DFT results

* As15Ge13Se72 glass: r2SCAN+rVV10 (remark: a learned potential made the glass) optical relative permittivity ε_opt 6.90, εs 9.44
* O0.4545Hf0.1818Si0.1818N0.1818 glass: r2SCAN+rVV10 (remark: a learned potential made the glass) harmonic heat capacity at 100 K 0.136 J g⁻¹ K⁻¹, harmonic heat capacity at 150 K 0.206 J g⁻¹ K⁻¹, harmonic heat capacity at 200 K 0.264 J g⁻¹ K⁻¹, harmonic heat capacity at 250 K 0.312 J g⁻¹ K⁻¹, harmonic heat capacity at 300 K 0.350 J g⁻¹ K⁻¹, harmonic heat capacity at 400 K 0.404 J g⁻¹ K⁻¹
* Al0.75Mg0.19La0.06O1.405 glass: r2SCAN+rVV10 (remark: a learned potential made the glass) Cahill-Pohl minimum thermal conductivity at 300 K 1.3 W/(m·K), Cahill–Pohl κ_min in the high-temperature limit 1.7 W/(m·K), speed of sound (longitudinal) 7.43 km s⁻¹, shear wave velocity 4.04 km s⁻¹
* amorphous Zr2Al2O7, V on Zr's site, mean over sites: HSE06 hybrid DFT (remark: this method failed its lab check; a learned potential made the glass) ε(0/+) − Ev 1.87 eV, Ec − ε(0/+) 3.41 eV, ε(-/0) − Ev 2.84 eV, Ec − ε(-/0) 2.43 eV, ε(2-/-) − Ev 4.45 eV, Ec − ε(2-/-) 0.82 eV